First-principles data

Q: What does PBEsol on r2SCAN+rVV10 geometries give for a substrate-free HfO2 film with a thickness of 8 cation layers, cut parallel to the (011) plane of the polar Pca21 crystal (polar axis c, with 1 × (O replaced by 2 F) on each face per 37 Å² cell) (remark: not checked against measurements)?
A: The bulk energy of the parent phase with respect to monoclinic P21/c bulk is 60.0 meV per cation.

Q: What does LDA on r2SCAN+rVV10 geometries give for a free-standing (110) film of 6 cation layers cut from tetragonal (P42/nmc) ZrO2 (indexed on a 3.6 × 3.6 × 5.2 Å cell, with 2 NH3 taken up on each face per 26 Å² cell) (remark: not checked against measurements)?
A: The bulk energy of the parent phase with respect to monoclinic P21/c bulk is 54.7 meV per cation.

Task: estimate the PBEsol on r2SCAN+rVV10 geometries result for a substrate-free Hf0.5Zr0.5O2 film with a thickness of 5 cation layers, cut parallel to the (111) plane of the polar Pca21 crystal (polar axis c, Hf and Zr in alternate planes, with 1 × (3 O replaced by 2 N) on each face per 45 Å² cell) (remark: not checked against measurements).
Answer: bulk energy of the parent phase with respect to monoclinic P21/c bulk 55.2 meV per cation and E_vac at the face with positive polarisation charge referenced to E_vac at the face with negative polarisation charge -1.17 eV